Simulation summary

r²SCAN run on MnCrF5 (space group C2/c), Al atom occupying a Mn lattice site, 1 out of 4 (remark: doubtful: the result may have an error that comes from the set-up or the analysis) finished: average distance from the dopant site to its 7 nearest neighbors = 2.114 Å